Computed values

GGA-PBEsol predicts that C₅TaTi₄ (I4/m, #87) has an elastic constant C33 of 599.4 GPa, an elastic constant C44 of 192.2 GPa, a Poisson's ratio (Hill) of 0.205, a longitudinal sound velocity vl (polycrystalline) of 8.896 km/s, a polycrystalline shear wave velocity of 5.417 km/s and a Debye characteristic temperature from elastic data of 823.5 K.

r²SCAN predicts that In₂MoO₆ (I4̄2m, #121) has an elastic constant C33 of 246.7 GPa, an elastic constant C44 of 44.58 GPa, a Poisson's ratio (Hill) of 0.353, a longitudinal sound velocity vl (polycrystalline) of 6.026 km/s, a polycrystalline shear wave velocity of 2.870 km/s and a Debye characteristic temperature from elastic data of 409.5 K.

r²SCAN gives CoPd₅Si₃ (I4̄m2, #119) an elastic constant C33 of 292.7 GPa, an elastic constant C44 of 43.35 GPa, a Poisson's ratio (Hill) of 0.358, a longitudinal sound velocity vl (polycrystalline) of 5.488 km/s, a polycrystalline shear wave velocity of 2.578 km/s and a Debye characteristic temperature from elastic data of 352.9 K.

GGA-PBEsol predicts that CaFeP₂Rh (I4̄m2, #119) has an elastic constant C33 of 169.0 GPa, an elastic constant C44 of 92.56 GPa, a Poisson's ratio (Hill) of 0.219, a longitudinal sound velocity vl (polycrystalline) of 6.554 km/s, a polycrystalline shear wave velocity of 3.931 km/s and a Debye characteristic temperature from elastic data of 529.9 K.

r²SCAN gives ScZr4TiSn4 (P4/m) an elastic constant C33 of 151.7 GPa, an elastic constant C44 of 81.64 GPa, a Poisson's ratio (Hill) of 0.258, a longitudinal sound velocity vl (polycrystalline) of 5.209 km/s, a polycrystalline shear wave velocity of 2.974 km/s and a Debye characteristic temperature from elastic data of 348.6 K.

r²SCAN gives B₂In₂PSb₃ (P4̄m2, #115) an elastic constant C33 of 125.3 GPa, an elastic constant C44 of 46.27 GPa, a Poisson's ratio (Hill) of 0.265, an estimated Vickers hardness (empirical correlation) of 6.034 GPa, a longitudinal sound velocity vl (polycrystalline) of 4.702 km/s and a polycrystalline shear wave velocity of 2.659 km/s.

GGA-PBEsol predicts that In₂O₅SeSr₃ (P4/mmm, #123) has an elastic constant C33 of 93.74 GPa, an elastic constant C44 of 16.11 GPa, a Poisson's ratio (Hill) of 0.359, a longitudinal sound velocity vl (polycrystalline) of 4.582 km/s, a polycrystalline shear wave velocity of 2.150 km/s and a Debye characteristic temperature from elastic data of 278.8 K.

HSE06 gives Al₂C₂MoNb₃ (P3m1, #156) an elastic constant C33 of 311.6 GPa, an elastic constant C44 of 159.2 GPa, a Poisson's ratio (Hill) of 0.233, a longitudinal sound velocity vl (polycrystalline) of 7.379 km/s, a polycrystalline shear wave velocity of 4.355 km/s and a Debye characteristic temperature from elastic data of 595.5 K.

r²SCAN predicts that C₅Nb₄Ta (I4/m, #87) has an elastic constant C33 of 659.9 GPa, an elastic constant C44 of 179.7 GPa, a Poisson's ratio (Hill) of 0.228, a longitudinal sound velocity vl (polycrystalline) of 8.124 km/s, a polycrystalline shear wave velocity of 4.821 km/s and a Debye characteristic temperature from elastic data of 709.9 K.

r²SCAN gives C₄SiTiW₂ (P3m1, #156) an elastic constant C33 of 356.3 GPa, an elastic constant C44 of 55.89 GPa, a Poisson's ratio (Hill) of 0.359, a longitudinal sound velocity vl (polycrystalline) of 6.093 km/s, a polycrystalline shear wave velocity of 2.854 km/s and a Debye characteristic temperature from elastic data of 415.2 K.

r2SCAN+D3(BJ) predicts that CuLa₄PdZn₂ (P6̄m2, #187) has an elastic constant C33 of 20.30 GPa, an elastic constant C44 of 16.42 GPa, a Poisson's ratio (Hill) of 0.239, a longitudinal sound velocity vl (polycrystalline) of 2.640 km/s, a polycrystalline shear wave velocity of 1.547 km/s and a Debye characteristic temperature from elastic data of 173.0 K.

GGA-PBEsol gives InO₃Ti₄ (P6₃/mmc, #194) an elastic constant C33 of 273.3 GPa, an elastic constant C44 of 119.6 GPa, a Poisson's ratio (Hill) of 0.301, a longitudinal sound velocity vl (polycrystalline) of 6.865 km/s, a polycrystalline shear wave velocity of 3.663 km/s and a Debye characteristic temperature from elastic data of 536.8 K.

GGA-PBEsol gives Ba₂CaS₃ (P3̄m1, #164) (on the lattice of Ba2SrS3) an elastic constant C33 of 71.42 GPa, an elastic constant C44 of 30.46 GPa, a Poisson's ratio (Hill) of 0.235, a longitudinal sound velocity vl (polycrystalline) of 4.401 km/s, a polycrystalline shear wave velocity of 2.590 km/s and a Debye characteristic temperature from elastic data of 275.1 K.

rev-vdW-DF2 predicts that BiHInTl (P3m1, #156) has an elastic constant C33 of 22.18 GPa, an elastic constant C44 of 19.94 GPa and a Poisson's ratio (Hill) of 0.236.

SG4 gives NbIr3Al2 (P4/mmm) an elastic constant C33 of 411.5 GPa, an elastic constant C44 of 166.3 GPa, a Poisson's ratio (Hill) of 0.269, a longitudinal sound velocity vl (polycrystalline) of 5.680 km/s, a polycrystalline shear wave velocity of 3.194 km/s and a Debye characteristic temperature from elastic data of 438.2 K.

r²SCAN predicts that LaS₄V (I4₁/a, #88) has an elastic constant C33 of 85.27 GPa, an elastic constant C44 of 19.04 GPa, a Poisson's ratio (Hill) of 0.379, a longitudinal sound velocity vl (polycrystalline) of 4.860 km/s, a polycrystalline shear wave velocity of 2.145 km/s and a Debye characteristic temperature from elastic data of 250.7 K.